Calculated properties

[ωB97M-V/SMD//B3LYP-D4 with no outer waters] [Sn(C₂H₉N₂)(OH)(H₂O)₃]2+ cation in aqueous media, roughly square pyramidal, singlet, ligand bound by 1 amine N, protonated at amine N; ligand, in any protonation state: ethylenediamine: Wiberg bond order from Sn to the ligand's amine N = 0.40, Wiberg bond order from Sn to hydroxide = 0.60, lowest Wiberg bond order from Sn to water = 0.12, highest Wiberg bond order from Sn to water = 0.22